First-principles data

According to r2SCAN, a free-standing wire, 0.95 nm across and running along [110], of MoSi$_2$ (moly disilicide) in I4/mmm, tetragonal (24 atoms per unit cell, composition Mo$_8$Si$_{16}$) has a broken-bond fraction of the ideal bulk-truncated structure (bulk bonds ≤ 3.13 Å) of 27 % and a fraction of undercoordinated atoms in the ideal bulk-cut structure of 75 %.

At the optB88-vdW on rev-vdW-DF2 geometries level, an ordered monolayer of the phosphonic acid C12H11O3P (R-PO(OH)2 → RPO3H* + H*, R = biphenyl-4-yl, H* on a surface anion) on bare anatase TiO2(101) (2.58 molecules per nm², 1 per cell) (remark: not checked against measurements) shows an average reaction energy per adsorbate (uncoated surface and gas as reference, negative = favourable) of -3.04 eV.

According to HSE06 on r²SCAN geometries, a Zn atom (bonded to 5 O; 3.56 Å from the defect) at an O vacancy (charge 0; the missing O was bonded to 2 In, 1 Ga and 1 Zn; nearest metals Ga at 1.5 Å, In at 1.9 Å, Zn at 2.0 Å, In at 2.6 Å and Ga at 3.0 Å) in amorphous In-Ga-Zn oxide (In:Ga:Zn = 3:1:2) (remark: such values missed their lab check; a learned potential made the glass; the sign means little, as η is near 1) has a C_Q(⁶⁷Zn) of 13.0 MHz.

According to ωB97M-V//r²SCAN+rVV10 with a CCSD(T) cluster correction, the etch step (*O)2SiF2 + Cl(g) → (*O)SiClF2 + *O• (Cl• breaking the Si-O back bond, from the Si side; once the site has reacted with 1 HF) on amorphous SiO$_2$ with 4.1 F/nm² (initial bond lengths at one Si site: Si–F 1.56 and 1.57 Å, Si–O 1.60 and 1.60 Å, cell area 1.45 nm²) (remark: this method missed its lab check on barriers; one patch of a glass that a learned potential made; one site of one small amorphous model; semilocal DFT tends to lower or remove radicals' barriers; the surface is metastable, as it has a lower form; without the halogen atom's spin-orbit coupling) has a ΔE$_{TS}$ (relative to the separated reactants) of 1.51 eV.

At the r²SCAN ΔSCF on r²SCAN+rVV10 geometries level, a C atom (bonded to 3 H and N; one of 8 alike) of intact adsorbed Hf(NMe2)4 on Ru(0001), with a full layer of H in fcc hollows (coverage 0.99 per nm²) (remark: not checked against measurements; partly dissociated, with a bond stretched by over 18%; a bond of the surface opens) shows a C 1s XPS chemical shift vs. C bonded to 3 H and N in tetrakis(dimethylamido)hafnium vapor with the work function of the adsorbate-free surface added of -0.56 eV, an initial-state C 1s CLS (ref.: C bonded to 3 H and N in gas-phase TDMAHf, work function Φ of the adsorbate-free surface added) of 1.09 eV and a final-state (screening) part of the C 1s shift (relative to C bonded to 3 H and N in gaseous Hf(NMe2)4, after adding the adsorbate-free surface's work function) of -1.65 eV.

According to DLPNO-CCSD(T)/CBS//B3LYP-D4 plus ωB97M-V/SMD solvation, acid-promoted hydrolysis of the Si–C linkage in Si(OH)$_3$–CH$_2$SiH$_3$ (model compound for SiC or SiCO) with aqueous H$_3$O⁺ (dissociative mechanism, 3 additional explicit waters, etchant concentration 1 mol/L) (remark: this method missed its lab check; no saddle was found, so a constrained structure stands in for it; probably too high, as the hydronium must stay beside the bond) has a ΔG (separated reactants → TS4, Si–O bond forms, T = 25 °C) of 133.0 kJ/mol.

At the HISS level, N-doped amorphous In-Zn-O (one N_O, In:Zn = 1:2) (where the host O had bonds of 1.88 Å to Zn and 2.03 and 2.05 Å to In, Fermi level at the bottom of the conduction band, with respect to 1/2 N$_2$ and 1/2 O$_2$) (remark: a learned potential made the glass; not checked against measurements, and a related check on crystals missed; one site in one model) shows a formation energy in charge state +1 of 5.88 eV and a formation energy in charge state -1 of 3.76 eV.

According to r²SCAN+rVV10, Nb single atom on defective free-standing 1H-MoS$_2$ monolayer with a four-atom vacancy (1 Mo + 3 neighbouring S) cut from the upper side (relaxed adsorption geometry, approach from above) (remark: this method missed its lab check) has a height above the mid-plane of the sheet of 0.31 Å.

At the DD-RSH-CAM level, the B interstitial (B$_\text{i}$) in HfZrO$_4$ (hafnium zirconate) in P$\bar{1}$, triclinic (ordered alloy) shows a closest boron–oxygen distance, charge state +3 of 1.44 Å, a closest boron–oxygen distance, charge state +1 of 1.39 Å, a closest boron–oxygen distance, charge state 0 of 1.45 Å and a closest boron–oxygen distance, charge state -1 of 1.50 Å.

According to B2GP-PLYP-D3(BJ)//ωB97X-D3(BJ), the gas-phase ion-pair formation e⁻ + Co(CO)(NO)(N2) → Co(NO)(N2)⁻ + CO⁺ + e⁻ (remark: not checked against measurements) has a 0 K thermochemical threshold energy of 14.23 eV.

According to r²SCAN ΔSCF on r²SCAN+rVV10 geometries, a surface Hf atom (bonded to 6 O, and to O of the adsorbate; 1.5 Å below the adsorbate-free surface's top heavy atom; one of 2 alike) beside intact adsorbed acetylacetone (enol) on ($\bar{1}$11)-oriented monoclinic HfO$_2$ after surface hydroxylation (2.3 × 10¹⁴ terminal and 2.3 × 10¹⁴ bridging OH groups/cm²) (θ = 0.76 nm⁻²) (remark: its lab check passed, but had no case like this; at best metastable, as a reacted form is lower; a bond of the surface opens; less sure for a transition metal in a compound) has a ΔBE(Hf 4f7/2) vs. the substrate peak of 0.03 eV, a Hf 4f7/2 initial-state shift vs. the substrate line of -0.04 eV and a final-state contribution to the Hf 4f7/2 core-level shift relative to the substrate peak of 0.07 eV.

According to LDA, tetragonal (P42/nmc) Hf$_{0.5}$Zr$_{0.5}$O$_2$ doped with 6.25 at.% Si (cation basis) (epitaxially strained to the (111) plane of the polar phase at +1% biaxial strain, in its own lowest-energy orientation, single Hf$_{15}$Zr$_{15}$Si$_2$O$_{64}$ SQS) (remark: the same calculation in r2SCAN+rVV10 missed its lab check; the tetragonal cell is distorted, and is tetragonal only on average) has an orientationally averaged static dielectric constant, clamped cell of 31.0, a static permittivity normal to the film at fixed strain, with its fourfold axis at about 55° to the film's normal of 29.9, a minimum principal static dielectric constant (clamped, constant strain) of 23.6, an ε$_2$^S (static, ε$_1$^S ≤ ε$_2$^S ≤ ε$_3$^S, principal values) of 32.5 and a greatest principal value of the static relative permittivity tensor at zero strain change of 36.9.

According to PBE0-D3(BJ) on r²SCAN+rVV10 geometries, the reaction Si-Si + NH3 → Si-NH2 + H-Si of one molecule with one Si-Si bond in a-Si:H with 10 at.% H (H$_{12}$Si$_{108}$ model) (at one 2.48 Å bond picked for a low transition state, with the attacked Si bonded to 1 H and 3 Si, and the leaving Si to 4 Si at angles of 101°, 118° and 126° to the bond) (remark: not checked against measurements; a learned potential made the glass; other bonds change too; some cells of the glass have a lower form) has an energy of the unreacted molecule adjacent to the bond vs. the isolated molecule and guest-free glass of -1.35 eV.

At the r²SCAN + Landauer transport level, Mg substituting for Al at the Σ5 (310)[001] symmetric tilt grain boundary in CsCl-type NiAl (3.86 solute atoms per nm²) (remark: this method missed its lab check on pure metals' clean boundaries; may not be converged) shows an excess specific resistance relative to the clean boundary of 0.022 fΩ m², an area-specific resistance of 0.597 fΩ m², an electron reflection coefficient R (mean) of 37.4 % and a ballistic Landauer conductance per unit area of 0.6267 ×10¹⁵ S/m².

At the LAK + Landauer transport level, the asymmetric 61.9° grain boundary (1 -5 5)/(-7 -1 1) (Σ17) in L12 Al3Lu (remark: the same calculation in r2SCAN missed its lab check on pure metals' clean boundaries; may depend on the cell's size) shows an area-specific resistance of 1.78 fΩ m², a mean electron reflectivity seen from the (1 $\bar{5}$ 5) grain of 49.9 %, a mean electron reflectivity seen from the ($\bar{7}$ $\bar{1}$ 1) grain of 50.4 % and a ballistic Landauer conductance per unit area of 0.2818 ×10¹⁵ S/m².

At the LAK level, PdSrGe$_3$ in I4mm, tetragonal (r2SCAN-optimized geometry) shows a mean Fermi velocity v$_F$ of 8.86 ×10⁵ m/s.

At the transition-state theory on r²SCAN+rVV10 level, the reaction Hf(MeCp)2Me2 → Hf(MeCp)2Me* + Me* (Hf(MeCp)2Me2 = dimethylbis(methylcyclopentadienyl)hafnium) on hydroxylated m-ZrO$_2$($\bar{1}$11) with 4.5 bridging OH/nm² (1.33 nm² slab cell, gas phase at 10 Pa) (remark: this method missed its lab check on sticking probabilities; the product can fall back, so it assumes a further step that takes 1 s; with estimated vibrations) shows a log10 of the net turnover frequency in s⁻¹ at 150 °C, neglecting competing reactions of 0.3, a log10 of the net turnover frequency in s⁻¹ at 250 °C, neglecting competing reactions of -2.6, a log10 of the net turnover frequency in s⁻¹ at 350 °C, neglecting competing reactions of -4.6 and a log10 of the net turnover frequency in s⁻¹ at 450 °C, neglecting competing reactions of -6.0.

According to DD-RSH-CAM, a Pt substitutional on Ga (Pt$_\text{Ga}$) in beta-gallia (4i Wyckoff site, 6 O neighbours, mean distance 2.00 Å) (remark: a lower state may be missing) has a zero-phonon line energy E$_{ZPL}$ for capture of a hole by the defect with charge 0 of 4.37 eV, a Franck–Condon shift for hole capture at charge 0 of 1.69 eV, an avg. phonon energy (h⁺ capture at q = 0) of 59 meV, a lower bound on the HR factor for hole capture at charge 0 of 28.5, a classical hole capture barrier (q = 0) of 1.06 eV and a luminescence band maximum for radiative capture of a hole by the defect with charge 0 of 2.68 eV.

At the optB88-vdW//rev-vdW-DF2 level, C$_2$H$_4$ overlayer on Ir(111) (A = 1.03 nm²) shows a ΔE$_{ads}$ per adsorbate (mean, 1.0 nm^-2, negative = exothermic) of -1.35 eV, a ΔE$_{ads}$ per adsorbate (mean, 1.9 nm^-2, negative = exothermic) of -1.33 eV, a ΔE$_{ads}$ per adsorbate (mean, 2.9 nm^-2, negative = exothermic) of -1.31 eV, a ΔE$_{ads}$ per adsorbate (mean, 3.9 nm^-2, negative = exothermic) of -1.30 eV, a ΔE$_{ads}$ per adsorbate (mean, 4.8 nm^-2, negative = exothermic) of -1.17 eV and a ΔE$_{ads}$ per adsorbate (mean, 5.8 nm^-2, negative = exothermic) of -1.08 eV.

According to transition-state theory on r²SCAN+rVV10, the reaction O-H* + Ru(EtCp)(dmpd) → O-Ru(EtCp)* + Hdmpd (Ru(EtCp)(dmpd) = (2,4-dimethylpentadienyl)(ethylcyclopentadienyl)ruthenium) on Cu$_2$O(100) with 5.6 bridging OH/nm² (model of native copper oxide) (1.43 nm² slab cell, gas phase at 10 Pa) (remark: this method missed its lab check on sticking probabilities; crowded by its periodic images; the saddle may be that of another motion) has a log10 of the net turnover frequency in s⁻¹ at 150 °C, neglecting competing reactions of -2.4, a log10 of the net turnover frequency in s⁻¹ at 250 °C, neglecting competing reactions of -2.3, a log10 of the net turnover frequency in s⁻¹ at 350 °C, neglecting competing reactions of -2.2 and a log10 of the net turnover frequency in s⁻¹ at 450 °C, neglecting competing reactions of -2.1.

At the harmonic transition-state theory on r²SCAN+rVV10//rev-vdW-DF2 level, SiFI* → SiI* + F* on the Si-terminated NbSi$_2$(10$\bar{1}$2) surface (remark: the same calculation in rev-vdW-DF2 missed its lab check on barriers; a pose with a barely broken bond is lower; the surface itself rearranges) shows a log10 k$_b$ (s⁻¹ per site, unit coverages) at 300 °C of 4.2.

At the HSE06-D3(BJ)//r²SCAN+rVV10 with a ωB97M-V cluster correction level, the reaction Si3H8(g) → Si2H5* + SiH3* (dissociative adsorption) at two bonded surface atoms (bare Si and bare Si) on H/Si(110) surface, H-covered everywhere but the reaction site (surface supercell of 1.25 nm²) (remark: not checked against measurements) shows an adsorption energy of the reactant before it reacts (negative values mean binding) of -0.73 eV and a reaction energy from separated reactants to product of -2.70 eV.

According to r²SCAN + T-matrix and Boltzmann transport, B on Ga's site in ZnInGaO4 in R3m (ordered model, charge +2, B relaxed off the site, no free-carrier scattering, 1e20 defects/cm³, averaged over directions) (remark: this method missed its lab check on dopants that give free carriers; the defect's scattering is probably a little low; the real, disordered material conducts heat much less well; probably a little high, from the phonon mesh) has a reduction in lattice thermal conductivity at 300 K of 34 % and an increase in inverse thermal conductivity at 300 K of 21 m K/kW.

At the binary-encounter-Bethe (BEB) theory on Hartree-Fock orbitals with an ωB97M-V threshold level, gaseous ZrCl3(NH2) (name: amidotrichlorozirconium) (remark: not checked against measurements; Hartree-Fock's electronic state may differ from DFT's) shows a total EI cross section (100 eV) of 14.6 Å², a total EI cross section (200 eV) of 11.6 Å², a total EI cross section (500 eV) of 6.74 Å² and a total EI cross section (1000 eV) of 4.07 Å².

According to LC-ωPBE-D3(BJ)/SMD//B3LYP-D4, the aqueous cleavage of the Ga-P bond of Ga(OH)2(H2O)-PH2 (a cluster model of GaP) by HF (1 further explicit water, etchant at 1 mol/L, a path on which the metal first binds the new group) (remark: this method missed its lab check; the metal has fewer neighbors than in many solids, so may react far more easily than its film; the metal may hold too few waters; ωB97M-V's barriers on metals are below measured ones) has a maximum Gibbs energy rise from the reactants or any minimum to a later transition state at 25 °C of 55.0 kJ/mol and a log10 of the per-bond transition state theory rate in s⁻¹ at 25 °C in 1 M etchant of 3.2.

According to ωB97M-V//ωB97X-D3(BJ), gaseous PtMe3(OH) (name: hydroxotrimethylplatinum) has a proportion of Pt 5d character in the extra electron's orbital at the fragmented anion geometry of 46 %, a proportion of Pt 6s character in the extra electron's orbital at the fragmented anion geometry of 43 %, a proportion of C 2p character in the extra electron's orbital at the fragmented anion geometry of 7 % and an RMS orbital radius r$_{rms}$ of the additional electron in the fragmented negative ion of 1.6 Å.

According to r²SCAN with a full core hole, an O atom (neighbours In at 1.97 Å (which has 5 O), In at 2.08 Å (6 O), In at 2.12 Å (6 O); 3.8 Å from the defect) at an O vacancy (charge +2; the missing O was bonded to 3 In and 1 Zn; nearest metals In at 2.1 Å, Zn at 2.5 Å, In at 2.6 Å, In at 2.6 Å and In at 3.5 Å) in amorphous In-Zn-O with In:Zn = 1:1 (1 eV smearing, energy calibration from the experimental ZnO peak position) (remark: not checked against measurements; a learned potential made the glass; includes a lasting rearrangement of the glass) has an absolute height of the 1st of 3 peaks in the oxygen K-edge absorption spectrum of 1.03 Mb, a peak absorption cross section at the oxygen K edge (2nd peak out of 3) of 0.66 Mb and an oxygen K-edge X-ray absorption cross section at peak 3 of 3 of 0.55 Mb.

According to rev-vdW-DF2, NO$_2$ adsorbed on the clean Cu(111) surface (intact molecule, surface coverage 1.14 nm^-2) (remark: the same calculation in r2SCAN+rVV10 missed its lab check) has an adsorption energy, defined as E(adsorbate/surface) − E(surface) − E(free adsorbate) of -1.60 eV.

According to r2SCAN, Al–Li vacancy pair in LiAl$_3$ in Pm$\bar{3}$m, cubic (remark: not checked against measurements; its lowest form is 2 × Li vacancy plus Li on Al's site) has a migration volume ΔV$_m$ of -1.3 Å3, a Vineyard attempt frequency of 25 THz and a magnitude of the imaginary frequency at the saddle point of 2.4 THz.

According to r²SCAN with HSE06 band edges, a Ge substitutional on Si (Ge$_\text{Si}$) in 4H-carborundum in P6$_3$mc, hexagonal (Wyckoff 2b site, 4-fold coordinated by C, mean neighbour distance 1.89 Å) has a single stable charge state of the dopant of 0.00 e.

At the PBEsol level, magnesium- and silicon-codoped wurtzite AlN, with 16.7% and 16.7% of cation sites occupied, respectively (cell and ions relaxed to zero stress, single Al$_{32}$Mg$_8$Si$_8$N$_{48}$ SQS cell) (remark: not checked against measurements) shows a cell length a of 3.126 Å and a cell length c of 4.994 Å.

At the r2SCAN level, the F_O defect in amorphous In$_2$O$_3$ (remark: a learned potential made the glass; not checked against measurements; the sites that gave a value needn't be typical) shows a std. dev. of ΔE$_r$ among sites (O vacancy filling, reactant ½F$_2$, charge state 0 to +1, Fermi level at the CB minimum) of 0.24 eV and a std. dev. of ΔE$_r$ among sites (O vacancy filling, reactant ½F$_2$, charge state +2 to +1, Fermi level at the CB minimum) of 0.50 eV.